{"compound": "gaseous W(vinyl)F5⁻", "system": "doublet, anion of: pentafluoro(vinyl)tungsten", "method": "ωB97X-D3(BJ)", "largest F-W-F angle [degrees]": 175}
{"compound": "gaseous W(CF3)F5⁻", "system": "doublet, anion of: pentafluoro(trifluoromethyl)tungsten", "method": "ωB97X-D3(BJ)", "largest F-W-F angle [degrees]": 177}